Simulation summary

We ran GGA-PBEsol on threefold F beside two Sc in HfO2, 2.3 nm on 1 nm of SiO2 with a dipole of +0.2 V and found that its equivalent oxide thickness (EOT) is 1.52 nm.